PBEsol predicts that F$_6$MnNa$_2$ [C2/m] (using the Ag$_2$MnF$_6$ cell parameters) has a Debye temperature (elastic) of 310.2 K.
PBEsol gives Hf$_4$MoN$_6$Nb [Amm2] a Debye temperature (elastic) of 549.3 K.
HSEsol gives MoFeGa [I4mm] (remark: doubtful) a Debye temperature (elastic) of 500.3 K.
PET-OMat-S (machine-learned potential) predicts that Zn2Co [C2/m] has a Debye temperature (elastic) of 336.6 K.
LDA predicts that Pb2CdS3 [Immm] has a Debye temperature (elastic) of 239.4 K.
AM05 gives Ba2CN2H2 [P-3m1] a Debye temperature (elastic) of 188.1 K.
HSE06 gives MgAg2ZrSe4 [I-4] (on the lattice of MgAg2TiSe4) a Debye temperature (elastic) of 138.9 K.
PBEsol gives As$_3$Ga$_2$In$_2$Sb [P3m1] a Debye temperature (elastic) of 254.9 K.
SOGGA11 predicts that ordered Hg$_{0.75}$Zn$_{0.25}$S [Amm2] has a Debye temperature (elastic) of 202.3 K.
PBEsol gives Hf2CN4 [P-3m1] a Debye temperature (elastic) of 293.7 K.
r²SCAN gives ScMo5 [C2/m] a Debye temperature (elastic) of 424.4 K.
LDA predicts that zinc-blende CdSe [F$\bar{4}$3m] has a Debye temperature (elastic) of 183.7 K. Experiment gives CdSe (P63mc) a Debye temperature of 181 K.